According to r2SCAN on HSE06 geometries, substitutional Ni on the Sn site in rutile tin(IV) oxide in P4₂/mnm (charge +1, spin 1/2, about C2v symmetry, nucleus: Sn with 6 O at 2.06 to 2.09 Å, 4.89 Å from the atom with the most spin, mean of 4 alike) (remark: the isotropic part lacks core polarization) has an isotropic ¹¹⁹Sn hyperfine coupling a of 17.5 MHz and an axial ¹¹⁹Sn hyperfine coupling b (A∥ = a + 2b) of -0.31 MHz.